{"compound": "Ca(OH)Cl·5H2O", "space_group": "C2", "method": "r2SCAN+D3", "decomposition energy ΔE_d (compound minus competing phases) [meV/atom]": 29}